According to harmonic transition-state theory on r²SCAN+rVV10//rev-vdW-DF2, the reaction AlClI* → AlCl* + I* on Al/Rh-terminated RhAl(110) (remark: the same calculation in rev-vdW-DF2 missed its lab check on barriers; DFT didn't follow the whole path) has a log10 of the reverse rate coefficient in s⁻¹ per surface site at 300 °C, for unit coverages of the reacting species of 5.9. According to harmonic transition-state theory on r²SCAN+rVV10//rev-vdW-DF2, the reaction SiC* → C* + Si* on Co/Si-terminated CoSi(100) (remark: the same calculation in rev-vdW-DF2 missed its lab check on barriers; the surface itself rearranges; the slab's lower magnetic state isn't used) has a log10 of the reverse rate coefficient in s⁻¹ per surface site at 300 °C, for unit coverages of the reacting species of 9.9. According to harmonic transition-state theory on rev-vdW-DF2, the conversion of surface-bound IrCl(CO)3 and Zn(C2H5) into surface-bound Zn(C2H5)Cl and Ir(CO)3 on Ir(111) (remark: this method missed its lab check on barriers; a bond is so stretched that an adsorbate may be little more than its pieces; no saddle, and the path may rise further) has a log10 of the reverse rate coefficient in s⁻¹ per surface site at 300 °C, for unit coverages of the reacting species of 11.9. At the harmonic transition-state theory on RPBE//rev-vdW-DF2 level, the reaction Ti(N(CH3)2)2Cl2* + Si* → Ti(N(CH3)2)2Cl* + SiCl* on Si-terminated C54-TiSi2(111) (remark: the barrier may be too low, as DFT didn't follow the whole path) shows a log10 of the reverse rate coefficient in s⁻¹ per surface site at 300 °C, for unit coverages of the reacting species of 8.8. According to harmonic transition-state theory on RPBE//rev-vdW-DF2, SiCl3I* -> SiCl2I* + Cl* on RhSi(011) with the MnP structure, Si-terminated, in the b < a < c setting (remark: further bonds break past the saddle) has a log10 of the reverse rate coefficient in s⁻¹ per surface site at 300 °C, for unit coverages of the reacting species of -1.1 and a reactive sticking coefficient at 300 °C (log10) of -10.2. According to harmonic transition-state theory on r²SCAN+rVV10//rev-vdW-DF2, Mo(HI)(NH)I2* → Mo(NH)I2* + HI* on the Mo/N-terminated β-Mo2N(001) surface (remark: the same calculation in rev-vdW-DF2 missed its lab check on barriers; the program warned about an electronic state; the path may not begin at the reactant's pose; only an estimate, as no saddle converged) has a log10 of the reverse rate coefficient in s⁻¹ per surface site at 300 °C, for unit coverages of the reacting species of 8.9. According to harmonic transition-state theory on rev-vdW-DF2, scission of surface-bound CoH(PF3) into surface-bound CoH and PF3 on Co(0001) (remark: this method missed its lab check on barriers) has a log10 of the reverse rate coefficient in s⁻¹ per surface site at 300 °C, for unit coverages of the reacting species of 8.9. At the harmonic transition-state theory on RPBE//rev-vdW-DF2 level, Cp ligand loss from Al(N(CH3)2)2(Cp)* to give Al(N(CH3)2)2* and adsorbed Cp on the Al/Co-terminated (110) surface of CoAl shows a log10 of the reverse rate coefficient in s⁻¹ per surface site at 300 °C, for unit coverages of the reacting species of 9.1 and a reactive sticking coefficient at 300 °C (log10) of -0.9. According to harmonic transition-state theory on r²SCAN+rVV10//rev-vdW-DF2, the reaction Co(CH2CHCH2)(CO)3* → Co(CH2CHCH2)(CO)2* + CO* on Si-terminated CoSi2(111) (remark: the same calculation in rev-vdW-DF2 missed its lab check on barriers) has a log10 of the reverse rate coefficient in s⁻¹ per surface site at 300 °C, for unit coverages of the reacting species of -6.5 and a reactive sticking coefficient at 300 °C (log10) of -1.9. According to harmonic transition-state theory on r²SCAN+rVV10//rev-vdW-DF2, SiH2* → SiH* + H* on Ru(0001) (remark: the same calculation in rev-vdW-DF2 missed its lab check on barriers) has a log10 of the reverse rate coefficient in s⁻¹ per surface site at 300 °C, for unit coverages of the reacting species of 12.0. According to harmonic transition-state theory on r²SCAN+rVV10//rev-vdW-DF2, the fragmentation of an adsorbed star-shaped C4 cluster into adsorbed CCC and a carbon adatom on silicon-terminated TaSi2(10-12) (star-C4: three bare carbon atoms around a fourth) (remark: the same calculation in rev-vdW-DF2 missed its lab check on barriers; the surface itself rearranges; a lower minimum than the products' lies just after the saddle) has a log10 of the reverse rate coefficient in s⁻¹ per surface site at 300 °C, for unit coverages of the reacting species of 7.1. At the harmonic transition-state theory on r²SCAN+rVV10//rev-vdW-DF2 level, SiH4* → SiH3* + H* on acac-precovered Rh(111) (1.3 acac/nm²) (1.57 nm² cell, acac: acetylacetonate) (remark: the same calculation in rev-vdW-DF2 missed its lab check on clean surfaces' barriers; a bond is so stretched that an adsorbate may be little more than its pieces; an adsorbed state may be short-lived; the path may rise further; only an estimate, as no saddle converged; the slab's lower magnetic state isn't used; further bonds break past the saddle) shows a log10 of the reverse rate coefficient in s⁻¹ per surface site at 300 °C, for unit coverages of the reacting species of -13.4. According to harmonic transition-state theory on r²SCAN+rVV10//rev-vdW-DF2, the reaction NH* → H* + N* on Sc/Si-terminated ScSi(010) (axes c < a < b) (remark: the same calculation in rev-vdW-DF2 missed its lab check on barriers) has a log10 of the reverse rate coefficient in s⁻¹ per surface site at 300 °C, for unit coverages of the reacting species of 1.9. At the harmonic transition-state theory on rev-vdW-DF2 level, cyclo[C(CH3)(SiI3)CHCHCHCH]* decomposition to adsorbed methylcyclopentadienyl and SiI3* over Si-terminated PtSi(011) (indexed with b < a < c) (remark: this method missed its lab check on barriers; a pose with a barely broken bond is lower) shows a log10 of the reverse rate coefficient in s⁻¹ per surface site at 300 °C, for unit coverages of the reacting species of -4.0. According to harmonic transition-state theory on RPBE//rev-vdW-DF2, the conversion of surface-bound MoF6 and AlH2 into surface-bound MoF5 and AlH2F on Mo(110) (remark: a lower path, on which other bonds change too, may exist; only an estimate, as no saddle converged) has a log10 of the reverse rate coefficient in s⁻¹ per surface site at 300 °C, for unit coverages of the reacting species of -9.8. According to harmonic transition-state theory on RPBE//rev-vdW-DF2, the reaction HI* → H* + I* on Al/Ni-terminated NiAl(110) precovered with 10.7 O per nm² (simulation cell of 0.94 nm² in the surface plane) (remark: the surface itself rearranges; the saddle is mainly another motion than the bond's breaking) has a log10 of the reverse rate coefficient in s⁻¹ per surface site at 300 °C, for unit coverages of the reacting species of 4.3. According to harmonic transition-state theory on optB88-vdW//rev-vdW-DF2, the reaction IrCl3* + Si* → IrCl2* + SiCl* on Si-terminated IrSi(011) (axes b < a < c) (remark: the same calculation in rev-vdW-DF2 missed its lab check on barriers; the surface itself rearranges; a lower path, on which other bonds change too, may exist; the path may not begin at the reactant's pose) has a log10 of the reverse rate coefficient in s⁻¹ per surface site at 300 °C, for unit coverages of the reacting species of 4.5. At the harmonic transition-state theory on RPBE//rev-vdW-DF2 level, Cl atom transfer from adsorbed Al(CH3)2Cl2 to the Al-terminated Al3Ti(110) surface, leaving Al(CH3)2Cl* (remark: an adsorbate has partly split; the saddle is mainly another motion than the bond's breaking) shows a log10 of the reverse rate coefficient in s⁻¹ per surface site at 300 °C, for unit coverages of the reacting species of 10.3. At the harmonic transition-state theory on RPBE//rev-vdW-DF2 level, the reaction W(CO)6* + O* → W(CO)5* + CO2* on W(110) (remark: DFT didn't follow the whole path) shows a log10 of the reverse rate coefficient in s⁻¹ per surface site at 300 °C, for unit coverages of the reacting species of -11.0. According to harmonic transition-state theory on RPBE//rev-vdW-DF2, the reaction Al(CH3CH(CH2)CH3)(acac)* → Al(CH3CH(CH2)CH3)* + acac* on Al-terminated θ-CuAl2(001) (acac: acetylacetonate) (remark: the surface itself rearranges; DFT didn't follow the whole path) has a log10 of the reverse rate coefficient in s⁻¹ per surface site at 300 °C, for unit coverages of the reacting species of 7.4. According to harmonic transition-state theory on optB88-vdW//rev-vdW-DF2, the reaction TaCl5* + AlCl3* → AlCl4* + TaCl4* on Al-terminated Al3Ta(110) (remark: the same calculation in rev-vdW-DF2 missed its lab check on barriers; the program warned about an electronic state; close to its periodic image, so may depend on the cell's size; the barrier may be too low, as DFT didn't follow the whole path) has a log10 of the reverse rate coefficient in s⁻¹ per surface site at 300 °C, for unit coverages of the reacting species of 0.1. According to harmonic transition-state theory on rev-vdW-DF2, the reaction Al(MeCp)I2* → Al(MeCp)I* + I* on Al/Sc-terminated Al3Sc(111) (remark: this method missed its lab check on barriers; an adsorbate has partly split) has a log10 of the reverse rate coefficient in s⁻¹ per surface site at 300 °C, for unit coverages of the reacting species of 10.2. According to harmonic transition-state theory on RPBE//rev-vdW-DF2, the formation of SiH3SiH2* and HI* from Si2H6* and I* on Si-terminated MoSi2(10-11) (hexagonal phase) (remark: a bond is so stretched that an adsorbate may be little more than its pieces; the surface itself rearranges) has a log10 of the reverse rate coefficient in s⁻¹ per surface site at 300 °C, for unit coverages of the reacting species of 5.7. At the harmonic transition-state theory on r²SCAN+rVV10//rev-vdW-DF2 level, CCHCHCHC* → CHCHC* + CHC* on Si-terminated NiSi2(111) (remark: the same calculation in rev-vdW-DF2 missed its lab check on barriers; the surface itself rearranges; a lower minimum than the products' lies just after the saddle) shows a log10 of the reverse rate coefficient in s⁻¹ per surface site at 300 °C, for unit coverages of the reacting species of 4.7.